Calculations on Pnma Rb2ZnCl4(001) on P-3m1 SrMg2N2(10-11) with r2SCAN+rVV10 with HSE06 band edges yield a valence offset (film less substrate) of -4.25 eV and a conduction offset (film less substrate) of -1.23 eV.